Within DFT (LDA), neutral F_i in SiO2 (C222_1, orthorhombic) (36-atom supercell, Si-rich conditions) is found to have a formation energy E_f of -0.02 eV. Within DFT (PBEsol), a (11-20) slab of Mg2AsI (P3m1, trigonal) (8.2 Å thick film) is found to have a surface energy γ of 0.52 J m-2. Within DFT (PBE), a (10-10) slab of SiC (P6_3/mmc, hexagonal) (5.0 Å thick film) is found to have an E_vac − E_CBM of 5.77 eV. Experiment gives SiC (4H, P63mc) an electron affinity of 3.2 eV. Within DFT (PBE), the (11-20) surface of Cd5SeTe4 (R3m) (4.6 Å film) is found to have an E_vac − E_CBM of 3.56 eV. Ga4TeSSe2 (P3m1, trigonal) was studied in r2SCAN+D3(BJ), where its hole conductivity effective mass (directional harmonic mean) equals 0.278 m0, its polycrystalline shear modulus in the Voigt-Reuss-Hill approximation equals 19.55 GPa, its Hill Young's modulus E_H equals 48.36 GPa, its highest Γ-point phonon frequency of the simulation cell equals 318.5 cm⁻¹, its enthalpy of mixing ΔH_mix from the P-6m2 end members Ga2TeSe and Ga2SSe equals 21.26 meV per atom and its Poisson's ratio (Hill) equals 0.237. Within DFT (PBEsol), a (11-20) slab of CoTe (P6_3/mmc, hexagonal) (3.9 Å thick film) (remark: doubtful: it includes the strain energy of another functional's geometry) is found to have a surface energy γ of 0.51 J m-2. Within DFT (r2SCAN), a (010) slab of AlInGa4P4As2 (Cm, monoclinic) (5.9 Å thick film) is found to have a calculated direct band gap of 0.594 eV. Within DFT (PBEsol), GaLuO3 (Cm, monoclinic) is found to have a cell parameter a of 12.39 Å, a unit-cell edge length b of 3.166 Å and a c-axis length of 6.595 Å. A (11-20) slab of Al2PSb (P3m1, trigonal) (8.2 Å thick film) was studied in PBE+D3(BJ) (remark: doubtful: it includes the strain energy of another functional's geometry), where its surface energy γ equals 0.67 J m-2. YRe2GeC (Cmcm) was studied in MS2, where its density of states N(E) averaged over approximately E_F ± 0.4 eV equals 0.548 states/eV per atom. Y9Sc2InN12 (C2/m) was studied in DFT (PBE), where its formation energy per atom equals -1.57 eV atom⁻¹. Within DFT (PBE), neutral H_i in Mg4AlNbO8 (I-4, tetragonal) (periodic cell with 28 atoms) (remark: doubtful) is found to have a largest on-site spin moment of 0.606 Bohr magnetons.